[hybrid DFT (HSE06)] C-type yttrium oxide, N at the O position adjacent to N at the O position (N_O–N_O), charge +3, spin 1/2, about C1 symmetry, nucleus: Y with 5 O at 2.13 to 2.29 Å and 1 N at 2.58 Å, 2.58 Å from the atom with the most spin (remark: the isotropic part lacks core polarization): ⁸⁹Y Fermi contact coupling a_iso = -9.30 MHz, axial component b of the ⁸⁹Y hyperfine tensor (where A∥ = a + 2b) = -1.55 MHz